DFT results

Compound, System, Theory, Remark, Result
the reaction CC(O)O* → CO2* + C* on Rh(100), -, harmonic transition-state theory on RPBE//rev-vdW-DF2, -, "log10 of the forward rate constant in s⁻¹ at 200 °C 10.2; log10 of the forward rate constant in s⁻¹ at 300 °C 10.9; log10 of the forward rate constant in s⁻¹ at 400 °C 11.3; log10 of the reverse rate constant in s⁻¹ at 300 °C, per site at unit coverages 6.3"
the reaction Ti(CH3CH(CH2)O)(CH3CH(CH3)O)3* → Ti(CH3CH(CH3)O)3* + CH3CH(CH2)O* on Si/Ti-terminated C54-TiSi2(131) (axes a < b < c), -, harmonic transition-state theory on r2SCAN+rVV10//rev-vdW-DF2, the same calculation in rev-vdW-DF2 missed its lab check on barriers; the saddle has no imaginary mode on a rigid slab, "log10 of the forward rate constant in s⁻¹ at 200 °C 10.7; log10 of the forward rate constant in s⁻¹ at 300 °C 11.0; log10 of the forward rate constant in s⁻¹ at 400 °C 11.2; log10 of the reverse rate constant in s⁻¹ at 300 °C, per site at unit coverages -2.9"
Ir(cyclo[CCHCHCHCH])(cod)* dissociation on Ir(111) (yielding Ir(cod)* + cyclo[CCHCHCHCH]*), "cod: 1,5-cyclooctadiene", harmonic transition-state theory on RPBE//rev-vdW-DF2, "an adsorbate's ring lies on the surface, and has nearly left its metal; the saddle has no imaginary mode on a rigid slab", log10 of the forward rate constant in s⁻¹ at 200 °C 8.7; log10 of the forward rate constant in s⁻¹ at 300 °C 9.6; log10 of the forward rate constant in s⁻¹ at 400 °C 10.1
splitting of surface-bound N2O into surface-bound NO and N on the molybdenum (110) surface already carrying 2.3 cyclopentadienyl ligands per square nanometer, surface cell area 1.75 nm², harmonic transition-state theory on r2SCAN+rVV10//rev-vdW-DF2, the same calculation in rev-vdW-DF2 missed its lab check on clean surfaces' barriers; an adsorbed state may be short-lived; it may split as it lands, log10 of the forward rate constant in s⁻¹ at 200 °C 8.1; log10 of the forward rate constant in s⁻¹ at 300 °C 9.0; log10 of the forward rate constant in s⁻¹ at 400 °C 9.6
"Zn(C2H5)2(ads) → Zn(C2H5)(ads) + C2H5(ads) on O-covered Ru(0001), initial O coverage 9.8 atoms nm⁻²", surface cell area 1.02 nm², harmonic transition-state theory on RPBE//rev-vdW-DF2, "it may split as it lands; may be too fast, as any rise to the separated fragments isn't counted; the reactant is unbound in this method, so this means little", log10 of the forward rate constant in s⁻¹ at 200 °C 11.7; log10 of the forward rate constant in s⁻¹ at 300 °C 12.0; log10 of the forward rate constant in s⁻¹ at 400 °C 12.1
decomposition of adsorbed AlCl3 to adsorbed AlCl2 and adsorbed Cl on aluminum-terminated Al3Ti(110) with 17.1 preadsorbed aluminum atoms per square nanometer, surface cell area 1.4 nm², harmonic transition-state theory on rev-vdW-DF2, "this method missed its lab check on clean surfaces' barriers; the surface itself rearranges; may be too fast, as any rise to the separated fragments isn't counted", log10 of the forward rate constant in s⁻¹ at 200 °C 11.4; log10 of the forward rate constant in s⁻¹ at 300 °C 11.6; log10 of the forward rate constant in s⁻¹ at 400 °C 11.8
ALD surface step RuCl* + H* → Ru* + HCl* on the Al/Ru-terminated RuAl(110) slab, -, harmonic transition-state theory on RPBE//rev-vdW-DF2, "the path's real top is probably higher; probably too high; only an estimate, as no saddle converged", "log10 of the forward reaction rate per site in s⁻¹ at unit coverages and 200 °C -10.4; log10 of the forward reaction rate per site in s⁻¹ at unit coverages and 300 °C -6.0; log10 of the forward reaction rate per site in s⁻¹ at unit coverages and 400 °C -2.9; log10 of the reverse rate constant in s⁻¹ at 300 °C, per site at unit coverages 11.0"
the reaction ZrCpCl3* + AlCl2* → ZrCpCl2* + AlCl3* on Al-terminated D023-ZrAl3(110), -, harmonic transition-state theory on rev-vdW-DF2, this method missed its lab check on barriers; no saddle was found on the path, "log10 of the forward reaction rate per site in s⁻¹ at unit coverages and 200 °C 11.8; log10 of the forward reaction rate per site in s⁻¹ at unit coverages and 300 °C 12.0; log10 of the forward reaction rate per site in s⁻¹ at unit coverages and 400 °C 12.2; log10 of the reverse rate constant in s⁻¹ at 300 °C, per site at unit coverages 7.9"